C17H19NO2S (Cc) was studied in r²SCAN+rVV10, where its conduction-band effective mass at 5° from the c axis equals 16 mₑ, its conduction-band effective mass along b equals 34 mₑ and its m_e* (5° from a*) equals 47 mₑ.

Within r²SCAN, Sc2InSn2 (P4/mbm) is found to have an average QTAIM charge of Sc of 1.44 e, an average QTAIM charge of In of -0.32 e and an average QTAIM charge of Sn of -1.28 e.

CaLaNiPd (Amm2) was studied in r²SCAN, where its interband part of Im ε(ω) at a photon energy of 3 eV equals 11 and its interband part of Im ε(ω) at a photon energy of 5 eV equals 4.8.

Within r²SCAN+rVV10, CaYAuTe2Se (Cmcm) is found to have a ⟨V_Bader⟩(Ca) of 14.9 Å3, a ⟨V_Bader⟩(Y) of 15.6 Å3, a ⟨V_Bader⟩(Au) of 24.8 Å3, a ⟨V_Bader⟩(Te) of 38.4 Å3 and a ⟨V_Bader⟩(Se) of 29.1 Å3.